When monoclinic Bi3AsTe6 (Pm) (without spin polarization) is calculated with r²SCAN, the formation energy is -0.2 eV/atom.